Calculated properties

formula & space group & system & functional & remark & result \\
\hline
Ir$_2$Cd$_3$ & P$\bar{3}$m1 & - & DFT (r2SCAN) & - & density of states within about 0.2 eV of the Fermi energy 0.632 states/eV per atom \\
ZrTiIr & Imma & - & DFT (PBEsol) & - & density of states within about 0.2 eV of the Fermi energy 0.801 states/eV per atom; Hill shear modulus 79.91 GPa; Young's modulus E in the Hill approximation 210.2 GPa; ħω_p (directional average) 3.602 eV; directionally averaged resistivity–mean free path product 12.94 10⁻¹⁶ Ω m²; Poisson's ratio (Hill) 0.315 \\
TaVGe & I4/mmm & - & r2SCAN+rVV10 & - & density of states within about 0.2 eV of the Fermi energy 0.552 states/eV per atom; relative energy vs. the P4/nmm polymorph 10.52 meV per atom \\
anti-ThCr2Si2-type Er2BiO2 & I4/mmm & - & PBEsol+SOC & - & density of states within about 0.2 eV of the Fermi energy 1.901 states/eV per atom; largest on-site spin moment 2.565 μ_B; highest atom-resolved orbital moment m$_L$ in absolute value 3.841 μ_B \\
BaSrPdZn & R3m & on the lattice of BaSrPdAl & DFT (r2SCAN) & - & density of states within about 0.2 eV of the Fermi energy 0.663 states/eV per atom; ħω_p (directional average) 2.727 eV; Drude plasma frequency for light polarized in the basal plane 2.743 eV; free-carrier plasma energy in the c direction 2.694 eV; directionally averaged resistivity–mean free path product 31.33 10⁻¹⁶ Ω m²; ρλ perpendicular to the c-axis 31.39 10⁻¹⁶ Ω m² \\
Ba$_2$Pd$_2$SiGe$_5$ & Amm2 & - & DFT (LDA) & - & density of states within about 0.2 eV of the Fermi energy 0.340 states/eV per atom \\
zincblende cupric oxide & - & +2.4% uniaxial strain along [110] & MS-B86bl & - & density of states within about 0.2 eV of the Fermi energy 1.202 states/eV per atom; Fermi-surface average of v$_F$ 2.716 10⁵ m/s; E(ε) − E(0) 0.121 meV per atom; uniaxial stress (+ tensile, − compressive) 1.220 GPa \\
Hf$_4$ZnC$_2$P & P$\bar{6}$m2 & - & r2SCAN+SOC & - & density of states within about 0.2 eV of the Fermi energy 0.443 states/eV per atom \\
TiAl3-type Pd$_3$In & - & - & r2SCAN+SOC & - & density of states within about 0.2 eV of the Fermi energy 0.377 states/eV per atom; Fermi-surface average of v$_F$ 6.975 10⁵ m/s \\
Nb$_3$B$_4$ & Immm & +4.5% shear strain between [010] and [001] & DFT (LDA) & - & density of states within about 0.2 eV of the Fermi energy 0.306 states/eV per atom \\
Ir$_7$Cd & Fm$\bar{3}$m & - & SOGGA & doubtful & density of states within about 0.2 eV of the Fermi energy 0.800 states/eV per atom \\
Y$_4$AsSbBi$_2$ & P2/m & - & hybrid DFT (HSE06) & - & density of states within about 0.2 eV of the Fermi energy 0.090 states/eV per atom \\
MoRuIrO6 & P3m1 & +1% biaxial strain in the (0001) plane, other dimensions held & HSE12s & - & density of states within about 0.2 eV of the Fermi energy 0.166 states/eV per atom; near-E$_F$ spin polarization 29.96 %; largest on-site spin moment 1.414 μ_B; E(ε) − E(0) 4.680 meV per atom; mean biaxial stress (tension positive) 7.776 GPa \\
Cu$_2$CdPbS$_2$Te$_2$ & Fmm2 & at 2 GPa & SG4 & - & density of states within about 0.2 eV of the Fermi energy 0.299 states/eV per atom \\
Hf$_4$GaSnN$_2$ & P$\bar{6}$m2 & - & DFT (PBEsol) & - & density of states within about 0.2 eV of the Fermi energy 0.393 states/eV per atom; Hill shear modulus 97.87 GPa; Young's modulus E in the Hill approximation 245.8 GPa; elastic stiffness coefficient c$_{11}$ 285.1 GPa; elastic stiffness coefficient c$_{12}$ 91.01 GPa; elastic stiffness coefficient c$_{13}$ 120.5 GPa \\
TiIrGe & P$\bar{6}$m2 & +1.5% uniaxial strain along [0001] & optB88-vdW & - & density of states within about 0.2 eV of the Fermi energy 0.745 states/eV per atom; Fermi-surface average of v$_F$ 3.779 10⁵ m/s; E(ε) − E(0) 3.573 meV per atom; uniaxial stress (+ tensile, − compressive) 4.198 GPa \\